Calculated properties

crystal	case	method	remark	result
reaction RuCp(CO)2* → RuCp(CO)* + CO* on Ru(10-15)	-	rev-vdW-DF2	this method puts whole depositions too far uphill	reaction energy with each species adsorbed separately -0.68 eV
clean Mo(110)	reaction Mo(CO)6 → Mo(CO)5* + CO* at a full inhibitor layer of butanethiol (bound by BuSH → C4H9S* + ½ H2; 5.9 per nm²), 1.54 nm² cell	optB88-vdW//r²SCAN+rVV10	not checked against measurements; other bonds change too; the inhibitors move aside, over an unknown barrier	adsorbed-product state energy with respect to the isolated reactants -0.23 eV
reaction Al(iPr-amd)I* → Al(iPr-amd)* + I* on Al/Ni-terminated NiAl(110)	iPr-amd: N,N'-diisopropylacetamidinate	RPBE//rev-vdW-DF2	this method puts whole depositions too far uphill; a bond is so stretched that an adsorbate may be little more than its pieces	reaction energy with each species adsorbed separately -0.20 eV
Si(100)-(2×1), with one F on each dimer atom	etch step (*Si)SiF3 + Cl2(g) → *SiCl + SiClF3(g) (Cl2 breaking the last Si-Si back bond; once the site has reacted with 2 F2), 1.18 nm² cell	RPBE//r²SCAN+rVV10	not checked against measurements; may include the relief of strain in an etched pit	overall reaction energy (isolated reactants to isolated products) -3.37 eV
amorphous SiO2 with 4.1 OH per nm²	reaction O-H* + Ru(EtCp)2 → O-Ru(EtCp)* + EtCpH (Ru(EtCp)2 = bis(ethylcyclopentadienyl)ruthenium) at a full inhibitor layer of butyl(dimethylamino)dimethylsilane (bound by SiMe2(nBu)(NMe2) + H* → SiC6H15* + C2H7N; 2.1 per nm²), less one molecule per cell,, 1.45 nm² cell	optB88-vdW//r²SCAN+rVV10	not checked against measurements; one patch of a glass that a learned potential made; the separated products may be too high; the slab has a lower form	overall reaction energy, separated reactants to separated products 1.52 eV
the reaction MoNI2* → MoI2* + N* on Mo/N-terminated β-Mo2N(001)	-	rev-vdW-DF2	this method puts whole depositions too far uphill; the program warned about an electronic state	reaction energy with each species adsorbed separately 0.06 eV
dissociation of adsorbed CF2O into adsorbed CF2 and O on Rh(111)	-	rev-vdW-DF2	not checked against measurements	reaction energy with each species adsorbed separately -0.09 eV
Ir(111) with 1.0×10¹⁴ cm⁻² Br adsorbed on the terrace	etch step *IrBr2 + *Br → IrBr3(g) (the Ir is an adatom, and takes Br from the terrace), 1.02 nm² cell	rev-vdW-DF2//r²SCAN+rVV10	not checked against measurements; the open-shell product is less sure	reaction energy to the separated products 4.82 eV; product desorption energy from the most stable adsorption geometry found 4.84 eV